Formula  Space group  Method  ΔE_hull [meV/atom]  Crystallographic density D_x [g/cm3]
triclinic Li₂MnV(P₂O₇)₂  P1, No. 1  r2SCAN+U  2  3.00